Calculated properties

collision-limit rate theory on PBE0-D3(BJ)//ωB97X-D3(BJ) predicts that the vapor-phase ligand metathesis of HfH2I2 with SiH4 giving HfH3I and SiH3I (remark: not checked against measurements; no saddle was found, and the real rate may be far lower; a second search found a slower path, over a saddle) has an upper bound on log10 k_HPL at 100 °C (k in cm³/molecule/s) of -26.5, an upper bound on log10 k_HPL at 200 °C (k in cm³/molecule/s) of -22.6, an upper bound on log10 k_HPL at 300 °C (k in cm³/molecule/s) of -20.1 and an upper bound on log10 k_HPL at 400 °C (k in cm³/molecule/s) of -18.4.
collision-limit rate theory on ωB97M-V//ωB97X-D3(BJ) predicts that the gas-phase protolysis Co(acac)2 + (CH3)2NNH2 → Co(CH3N(CH3)NH)(acac) + Hacac (Hacac: acetylacetone (enol), acac: acetylacetonate) (remark: this method missed its lab check on rates; no saddle was found, and the real rate may be far lower; a ground state's spin is unsure) has an upper bound on log10 k_HPL at 100 °C (k in cm³/molecule/s) of -26.7, an upper bound on log10 k_HPL at 200 °C (k in cm³/molecule/s) of -22.7, an upper bound on log10 k_HPL at 300 °C (k in cm³/molecule/s) of -20.1 and an upper bound on log10 k_HPL at 400 °C (k in cm³/molecule/s) of -18.3.
collision-limit rate theory on ωB97M-V//ωB97X-D3(BJ) gives the gas-phase ligand exchange MnCp2 + AlCl3 → MnCpCl + AlCpCl2 (remark: not checked against measurements; no saddle was found, and the real rate may be far lower; a ground state's spin is unsure; one step's saddle wasn't found in DFT; the pair may be trapped as a complex) an upper bound on log10 k_HPL at 100 °C (k in cm³/molecule/s) of -9.9, an upper bound on log10 k_HPL at 200 °C (k in cm³/molecule/s) of -9.8, an upper bound on log10 k_HPL at 300 °C (k in cm³/molecule/s) of -9.7 and an upper bound on log10 k_HPL at 400 °C (k in cm³/molecule/s) of -9.6.
collision theory for hard spheres 5 Å across gives the gas-phase oxidative addition Rh(EtCp)(CO) + PH3 → RhH(EtCp)(PH2)(CO) (remark: not checked against measurements; no saddle was found, and the real rate may be far lower; may be far slower at low pressure) an upper bound on log10 k_HPL at 100 °C (k in cm³/molecule/s) of -9.4, an upper bound on log10 k_HPL at 200 °C (k in cm³/molecule/s) of -9.3, an upper bound on log10 k_HPL at 300 °C (k in cm³/molecule/s) of -9.3 and an upper bound on log10 k_HPL at 400 °C (k in cm³/molecule/s) of -9.3.
collision theory for hard spheres 5 Å across gives the gas-phase ligand exchange Ni(tmeda)Cl2 + AlI3 → Ni(tmeda)ClI + AlClI2 (tmeda: tetramethylethylenediamine) (remark: not checked against measurements; no saddle was found, and the real rate may be far lower; the pair may be trapped as a complex) an upper bound on log10 k_HPL at 100 °C (k in cm³/molecule/s) of -9.7, an upper bound on log10 k_HPL at 200 °C (k in cm³/molecule/s) of -9.7, an upper bound on log10 k_HPL at 300 °C (k in cm³/molecule/s) of -9.7 and an upper bound on log10 k_HPL at 400 °C (k in cm³/molecule/s) of -9.6.
collision-limit rate theory on PBE0-D3(BJ)//ωB97X-D3(BJ) gives the vapor-phase ligand metathesis of TiHCl3 with BH3 giving TiH2Cl2 and BH2Cl (remark: not checked against measurements; no saddle was found, and the real rate may be far lower; the pair may be trapped as a complex) an upper bound on log10 k_HPL at 100 °C (k in cm³/molecule/s) of -21.8, an upper bound on log10 k_HPL at 200 °C (k in cm³/molecule/s) of -18.9, an upper bound on log10 k_HPL at 300 °C (k in cm³/molecule/s) of -17.0 and an upper bound on log10 k_HPL at 400 °C (k in cm³/molecule/s) of -15.6.
collision-limit rate theory on CCSD(T)//ωB97X-D3(BJ) predicts that HfH2F2 + H2 → HfH3F + HF (gas-phase protonolysis) (remark: the same calculation in ωB97M-V missed its lab check on rates; no saddle was found, and the real rate may be far lower) has an upper bound on log10 k_HPL at 100 °C (k in cm³/molecule/s) of -41.0, an upper bound on log10 k_HPL at 200 °C (k in cm³/molecule/s) of -34.1, an upper bound on log10 k_HPL at 300 °C (k in cm³/molecule/s) of -29.6 and an upper bound on log10 k_HPL at 400 °C (k in cm³/molecule/s) of -26.4.
collision-limit rate theory on r2SCAN-D4//ωB97X-D3(BJ) predicts that the gas-phase ligand exchange NbH3Cl2 + AlH3 → NbH4Cl + AlH2Cl (remark: not checked against measurements; no saddle was found, and the real rate may be far lower; the pair may be trapped as a complex) has an upper bound on log10 k_HPL at 100 °C (k in cm³/molecule/s) of -15.4, an upper bound on log10 k_HPL at 200 °C (k in cm³/molecule/s) of -13.8, an upper bound on log10 k_HPL at 300 °C (k in cm³/molecule/s) of -12.8 and an upper bound on log10 k_HPL at 400 °C (k in cm³/molecule/s) of -12.1.
collision theory for hard spheres 5 Å across predicts that the gas-phase oxidative addition Ir(EtCp) + Cl2 → Ir(EtCp)Cl2 (remark: not checked against measurements; no saddle was found, and the real rate may be far lower; needs a change of spin, so may be far slower; may be far slower at low pressure) has a log10 of the upper-bound rate coefficient in cm³/(molecule·s) at the high-pressure limit (HPL) for the singlet route at 100 °C of -9.5, a log10 of the upper-bound rate coefficient in cm³/(molecule·s) at the high-pressure limit (HPL) for the singlet route at 200 °C of -9.5, a log10 of the upper-bound rate coefficient in cm³/(molecule·s) at the high-pressure limit (HPL) for the singlet route at 300 °C of -9.4 and a log10 of the upper-bound rate coefficient in cm³/(molecule·s) at the high-pressure limit (HPL) for the singlet route at 400 °C of -9.4.
collision theory for hard spheres 5 Å across predicts that the gas-phase insertion Ni(tmeda)Cl2 + SiCl2 → Ni(SiCl3)(tmeda)Cl (tmeda: tetramethylethylenediamine) (remark: not checked against measurements; no saddle was found, and the real rate may be far lower; may be far slower at low pressure) has an upper bound on log10 k_HPL at 100 °C (k in cm³/molecule/s) of -9.6, an upper bound on log10 k_HPL at 200 °C (k in cm³/molecule/s) of -9.5, an upper bound on log10 k_HPL at 300 °C (k in cm³/molecule/s) of -9.5 and an upper bound on log10 k_HPL at 400 °C (k in cm³/molecule/s) of -9.5.
collision-limit rate theory on CCSD(T)//ωB97X-D3(BJ) gives the vapor-phase ligand metathesis of HfH3Cl with BH3 giving HfH4 and BH2Cl (remark: not checked against measurements; no saddle was found, and the real rate may be far lower; the pair may be trapped as a complex) an upper bound on log10 k_HPL at 100 °C (k in cm³/molecule/s) of -27.8, an upper bound on log10 k_HPL at 200 °C (k in cm³/molecule/s) of -23.9, an upper bound on log10 k_HPL at 300 °C (k in cm³/molecule/s) of -21.4 and an upper bound on log10 k_HPL at 400 °C (k in cm³/molecule/s) of -19.6.
collision-limit rate theory on CCSD(T)//ωB97X-D3(BJ) gives the gas-phase reaction of GaF3 with CH3CH(CH3)OH to form Ga(CH3CH(CH3)O)F2 by proton transfer and HF elimination (remark: the same calculation in ωB97M-V missed its lab check on rates; no saddle was found, and the real rate may be far lower; the pair may be trapped as a complex) an upper bound on log10 k_HPL at 100 °C (k in cm³/molecule/s) of -11.6, an upper bound on log10 k_HPL at 200 °C (k in cm³/molecule/s) of -11.4, an upper bound on log10 k_HPL at 300 °C (k in cm³/molecule/s) of -11.3 and an upper bound on log10 k_HPL at 400 °C (k in cm³/molecule/s) of -11.2.
collision-limit rate theory on ωB97M-V//ωB97X-D3(BJ) gives the gas-phase silylation ScBr3 + SiHCl3 → Sc(SiCl3)Br2 + HBr (remark: not checked against measurements; no saddle was found, and the real rate may be far lower; an atom bridges the metal and another atom in the product) an upper bound on log10 k_HPL at 100 °C (k in cm³/molecule/s) of -30.4, an upper bound on log10 k_HPL at 200 °C (k in cm³/molecule/s) of -26.1, an upper bound on log10 k_HPL at 300 °C (k in cm³/molecule/s) of -23.2 and an upper bound on log10 k_HPL at 400 °C (k in cm³/molecule/s) of -21.3.
collision theory for hard spheres 5 Å across gives the gas-phase oxidative addition RhCp(CO) + SiHCl3 → RhH(SiCl3)Cp(CO) (remark: not checked against measurements; no saddle was found, and the real rate may be far lower; may be far slower at low pressure; a second search found a slower path, over a saddle) an upper bound on log10 k_HPL at 100 °C (k in cm³/molecule/s) of -9.6, an upper bound on log10 k_HPL at 200 °C (k in cm³/molecule/s) of -9.6, an upper bound on log10 k_HPL at 300 °C (k in cm³/molecule/s) of -9.5 and an upper bound on log10 k_HPL at 400 °C (k in cm³/molecule/s) of -9.5.
collision-limit rate theory on ωB97M-V//ωB97X-D3(BJ) gives the gas-phase oxidative addition Ru(acac)2(CO) + SiH2Cl2 → RuH(SiHCl2)(acac)2(CO) (acac: acetylacetonate) (remark: this method missed its lab check on rates; no saddle was found, and the real rate may be far lower; may be far slower at low pressure; a second search found a slower path, over a saddle; the bond is only partly broken in the product) an upper bound on log10 k_HPL at 100 °C (k in cm³/molecule/s) of -9.6, an upper bound on log10 k_HPL at 200 °C (k in cm³/molecule/s) of -9.5, an upper bound on log10 k_HPL at 300 °C (k in cm³/molecule/s) of -9.5 and an upper bound on log10 k_HPL at 400 °C (k in cm³/molecule/s) of -9.5.
collision theory for hard spheres 5 Å across predicts that the oxidative addition Ru(C6H6)(g) + SiHCl3(g) → RuH(SiCl3)(C6H6)(g) (remark: not checked against measurements; no saddle was found, and the real rate may be far lower; needs a change of spin, so may be far slower; may be far slower at low pressure) has a log10 of the upper-bound rate coefficient in cm³/(molecule·s) at the high-pressure limit (HPL) for the singlet route at 100 °C of -9.6, a log10 of the upper-bound rate coefficient in cm³/(molecule·s) at the high-pressure limit (HPL) for the singlet route at 200 °C of -9.5, a log10 of the upper-bound rate coefficient in cm³/(molecule·s) at the high-pressure limit (HPL) for the singlet route at 300 °C of -9.5 and a log10 of the upper-bound rate coefficient in cm³/(molecule·s) at the high-pressure limit (HPL) for the singlet route at 400 °C of -9.5.
collision-limit rate theory on PBE0-D3(BJ)//ωB97X-D3(BJ) gives InF3 + CH3CH2OH → In(CH3CH2O)F2 + HF (gas-phase protonolysis) (remark: the same calculation in ωB97M-V missed its lab check on rates; no saddle was found, and the real rate may be far lower; the pair may be trapped as a complex) an upper bound on log10 k_HPL at 100 °C (k in cm³/molecule/s) of -12.1, an upper bound on log10 k_HPL at 200 °C (k in cm³/molecule/s) of -11.6, an upper bound on log10 k_HPL at 300 °C (k in cm³/molecule/s) of -11.4 and an upper bound on log10 k_HPL at 400 °C (k in cm³/molecule/s) of -11.2.
collision-limit rate theory on CCSD(T)//ωB97X-D3(BJ) predicts that SiH2I2 + HN(CH3)2 → SiH2IN(CH3)2 + HI (gas-phase protonolysis) (remark: the same calculation in ωB97M-V missed its lab check on rates; no saddle was found, and the real rate may be far lower) has an upper bound on log10 k_HPL at 100 °C (k in cm³/molecule/s) of -11.0, an upper bound on log10 k_HPL at 200 °C (k in cm³/molecule/s) of -10.9, an upper bound on log10 k_HPL at 300 °C (k in cm³/molecule/s) of -10.8 and an upper bound on log10 k_HPL at 400 °C (k in cm³/molecule/s) of -10.7.
collision-limit rate theory on PW6B95-D3(BJ)//ωB97X-D3(BJ) predicts that TiHCl3 + H2 → TiH2Cl2 + HCl (gas-phase protonolysis) (remark: the same calculation in ωB97M-V missed its lab check on rates; no saddle was found, and the real rate may be far lower) has an upper bound on log10 k_HPL at 100 °C (k in cm³/molecule/s) of -34.1, an upper bound on log10 k_HPL at 200 °C (k in cm³/molecule/s) of -28.5, an upper bound on log10 k_HPL at 300 °C (k in cm³/molecule/s) of -24.8 and an upper bound on log10 k_HPL at 400 °C (k in cm³/molecule/s) of -22.3.
collision-limit rate theory on r2SCAN-D4//ωB97X-D3(BJ) predicts that the gas-phase protolysis Ni(NH2)Cl + NH3 → Ni(NH2)2 + HCl (remark: the same calculation in ωB97M-V missed its lab check on rates; no saddle was found, and the real rate may be far lower) has an upper bound on log10 k_HPL at 100 °C (k in cm³/molecule/s) of -23.9, an upper bound on log10 k_HPL at 200 °C (k in cm³/molecule/s) of -20.9, an upper bound on log10 k_HPL at 300 °C (k in cm³/molecule/s) of -18.8 and an upper bound on log10 k_HPL at 400 °C (k in cm³/molecule/s) of -17.4.
collision theory for hard spheres 5 Å across gives the gas-phase abstraction Sc(N(CH3)2)3 + Cl → Sc(CH3NCH2)(N(CH3)2)2 + HCl (remark: not checked against measurements; no saddle was found, and the real rate may be far lower; the pair may be trapped as a complex) an upper bound on log10 k_HPL at 100 °C (k in cm³/molecule/s) of -9.4, an upper bound on log10 k_HPL at 200 °C (k in cm³/molecule/s) of -9.3, an upper bound on log10 k_HPL at 300 °C (k in cm³/molecule/s) of -9.3 and an upper bound on log10 k_HPL at 400 °C (k in cm³/molecule/s) of -9.3.
collision-limit rate theory on CCSD(T)//ωB97X-D3(BJ) predicts that the vapor-phase ligand metathesis of WH(O)2Cl with BH3 giving WH2(O)2 and BH2Cl (remark: not checked against measurements; no saddle was found, and the real rate may be far lower; the pair may be trapped as a complex) has an upper bound on log10 k_HPL at 100 °C (k in cm³/molecule/s) of -17.0, an upper bound on log10 k_HPL at 200 °C (k in cm³/molecule/s) of -15.3, an upper bound on log10 k_HPL at 300 °C (k in cm³/molecule/s) of -14.2 and an upper bound on log10 k_HPL at 400 °C (k in cm³/molecule/s) of -13.4.